Computed values

- LaCu$_2$CmO$_4$ (P$\bar{3}$m1, trigonal): r2SCAN theoretical least direct gap 2.62 eV
- C$_{13}$H$_{17}$BrClNO$_2$ (P2$_1$, monoclinic): HSE06 theoretical least direct gap 5.57 eV, theoretical band gap with spin-orbit coupling 5.52 eV
- CoTi2S4 (C2/m): HSE06 theoretical least direct gap 0.54 eV
- Cs$_2$MoO$_2$S$_2$ (C2/c, monoclinic): HSE06 theoretical least direct gap 3.26 eV, theoretical band gap with spin-orbit coupling 3.07 eV
- C$_5$H$_3$CoN$_8$NaO$_2$ (C2/c, monoclinic): HSE06 theoretical least direct gap 3.16 eV
- CsYVBr6 (P312): HSE06 theoretical least direct gap 4.15 eV
- CaSnGeO$_5$ (C2/c, monoclinic): HSE06 theoretical least direct gap 4.54 eV, theoretical band gap with spin-orbit coupling 4.53 eV, theoretical least direct gap with spin-orbit coupling 4.54 eV
- ferroelectric CDA: HSE06 theoretical least direct gap 6.06 eV, theoretical band gap with spin-orbit coupling 6.06 eV
- Na$_3$Sr$_3$GaP$_4$ (P6$_3$mc, hexagonal): HSE06 theoretical least direct gap 1.41 eV, theoretical band gap with spin-orbit coupling 1.41 eV
- SrSnGeO$_5$ (C2/c, monoclinic): HSE06 theoretical least direct gap 4.42 eV, theoretical band gap with spin-orbit coupling 4.35 eV, theoretical least direct gap with spin-orbit coupling 4.42 eV
- La$_2$WC$_3$ (Cmce, orthorhombic): HSE06 theoretical least direct gap 0.49 eV, theoretical band gap with spin-orbit coupling 0.40 eV, theoretical least direct gap with spin-orbit coupling 0.49 eV
- YFe$_2$CmO$_6$ (Pmc2$_1$, orthorhombic): HSE06 theoretical least direct gap 3.65 eV, theoretical band gap with spin-orbit coupling 3.18 eV
- Ba$_3$LaYS$_6$ (R$\bar{3}$c, rhombohedral): HSE06 theoretical least direct gap 3.15 eV, theoretical band gap with spin-orbit coupling 3.08 eV
- γ-barium metaphosphate: HSE06 theoretical least direct gap 7.55 eV, theoretical band gap with spin-orbit coupling 7.55 eV
- Ca2MgTeO6 (P21/c): HSE06 theoretical least direct gap 5.34 eV, theoretical band gap with spin-orbit coupling 5.19 eV, theoretical least direct gap with spin-orbit coupling 5.34 eV
- Cs$_2$MnSe$_3$ (Cmcm, orthorhombic): HSE06 theoretical least direct gap 0.09 eV
- TiGeMoO$_6$ (P$\bar{3}$1c, trigonal): r²SCAN+U theoretical least direct gap 1.35 eV
- LiMnP2O7 (C2): r²SCAN+U theoretical least direct gap 1.57 eV
- Na5Li3Ti2S8 (C2/c): HSE06 theoretical least direct gap 3.47 eV, theoretical band gap with spin-orbit coupling 3.37 eV
- Ca4H5Si3B5O20 (P1): r2SCAN theoretical least direct gap 6.42 eV
- NaPbBiS$_3$ (P2$_1$/m, monoclinic): HSE06 theoretical least direct gap 1.80 eV, theoretical band gap with spin-orbit coupling 1.12 eV, theoretical least direct gap with spin-orbit coupling 1.24 eV
- PuI$_2$Br (Immm, orthorhombic): HSE06 theoretical least direct gap 2.89 eV
- Ge$_5$Te$_4$Se (C2/m, monoclinic): HSE06 theoretical least direct gap 0.41 eV, theoretical band gap with spin-orbit coupling 0.27 eV, theoretical least direct gap with spin-orbit coupling 0.27 eV
- Rb$_2$SrUS$_4$ (P2/m, monoclinic): HSE06 theoretical least direct gap 2.70 eV
- Bi$_2$Se$_2$S (R$\bar{3}$m, rhombohedral): HSE06 theoretical least direct gap 0.81 eV, theoretical band gap with spin-orbit coupling 0.13 eV, theoretical least direct gap with spin-orbit coupling 0.13 eV
- MgSeO4 (I-4): HSE06 theoretical least direct gap 6.30 eV, theoretical band gap with spin-orbit coupling 6.28 eV
- Mg$_6$ZrO$_8$ (Fm$\bar{3}$m, cubic): GW (G0W0@r²SCAN) theoretical least direct gap 7.53 eV, quasiparticle weight at valence top 0.79, quasiparticle weight at conduction bottom 0.86, theoretical band gap with spin-orbit coupling 7.48 eV, theoretical least direct gap with spin-orbit coupling 7.51 eV
- RbLiThTe$_3$ (Cmcm, orthorhombic): r²SCAN+rVV10 theoretical least direct gap 2.07 eV, theoretical band gap with spin-orbit coupling 1.80 eV
- KTl$_3$Br$_4$ (Cmmm, orthorhombic): HSE06 theoretical least direct gap 2.93 eV, theoretical band gap with spin-orbit coupling 2.59 eV, theoretical least direct gap with spin-orbit coupling 2.60 eV
- Cs6Ag2Br3Cl (C2/m): HSE06 theoretical least direct gap 2.60 eV, theoretical band gap with spin-orbit coupling 2.37 eV
- SrHfCl6 (R-3): HSE06 theoretical least direct gap 5.61 eV, theoretical band gap with spin-orbit coupling 5.43 eV, theoretical least direct gap with spin-orbit coupling 5.52 eV
- monoclinic iron orthoniobate (P2/c, monoclinic): HSE06 theoretical least direct gap 3.60 eV [experimental value: optical gap = 2.04 eV (monoclinic, powder, diffuse reflectance)]